Calculated properties

monoclinic hafnium oxide in P21/c, Sn_Hf–H_i, net spin 0 μB at charge -1 and 1 μB at charge -2, in a metastable form at charge -1 by DD-r2SCAN (remark: one charge is never the lowest (negative U); the pair isn't bound at some charges) -> mass-weighted lattice relaxation ΔQ between the -1 and -2 charge states 2.60 amu^½ Å, largest shift in atomic position between the relaxed -1 and -2 charge states 0.22 Å